Crystal; Space group; Case; Method; Remark; Result
Mg₃BN₃; P4/mmm; at 10 GPa; r2SCAN meta-GGA; -; bulk modulus K 165 GPa
Sc3Hf2AlRh6; Immm; -; MACE-MPA-0 (machine-learned potential); -; lowest zone-centre optic mode frequency (negative when imaginary) 78.11 cm⁻¹
InAl₂N₃; P3m1; +2.25% biaxial strain in the (10-10) plane; AK13; -; "mean electronic dielectric constant ε∞ 4.997; polarization-averaged long-wavelength refractive index 2.236"
La₂AgIn₃; P3m1; at 1.5 GPa; r2SCAN meta-GGA; -; lowest zone-centre optic mode frequency (negative when imaginary) 76.01 cm⁻¹
YScIn2N4; Pmm2; -; PET-OMat-S+D3(BJ) (machine-learned potential); -; lowest zone-centre optic mode frequency (negative when imaginary) 102.9 cm⁻¹
Ba₆AlGaO₁₀; I-42m; -; DFT (PBEsol); -; bulk modulus K 77 GPa
HfIrCu; Cmcm; -2.25% biaxial strain in the (010) plane; r2SCAN meta-GGA; -; calculated band-gap energy 0.00 eV
TiCuAl; Imma; -; r2SCAN meta-GGA; -; formation enthalpy -0.40 eV/atom
Ge₃C; P-4m2; -; DFT-LDA; -; density of states within about 0.2 eV of the Fermi energy 0.092 states/eV per atom
Au2CdGeSe2Te2; Fmm2; -; r2SCAN meta-GGA; without LO-TO splitting; highest phonon wavenumber at q = 0 (without LO–TO splitting) 226 cm⁻¹
CsNaZnO₂; C2/c; -; r2SCAN meta-GGA; -; average bond length from Zn to its 4 closest atoms 2.016 Å
AuInTe₄; C2/m; +3% biaxial strain in the (001) plane; DFT (PBEsol); -; volume per atom 28.5 Å3/atom
RbCd4P2As; R-3m; +1.5% biaxial strain in the (0001) plane, other dimensions held; BEEF-vdW; -; lowest zone-centre optic mode frequency (negative when imaginary) 33.85 cm⁻¹
moganite (SiO₂); -; +1.5% biaxial strain in the (010) plane; BKS (force field); doubtful; "strain energy per atom 3.391 meV atom⁻¹; average in-plane stress (σxx + σyy)/2 (tensile > 0) 2.974 GPa"
Ba2SrIn2As2P2; Cm; -; HSE06 hybrid DFT; -; "ω_max(Γ) of the simulation cell 300.3 cm⁻¹; E_mix (ref. Ba₂SrIn₂As₄ and Ba₂SrIn₂P₄, both C2/m) 3.853 meV atom⁻¹"
CsTlO₂; R-3m; -2.25% biaxial strain in the (0001) plane, other dimensions held; r2SCAN meta-GGA; -; "strain energy per atom 12.77 meV atom⁻¹; average in-plane stress (σxx + σyy)/2 (tensile > 0) -5.244 GPa"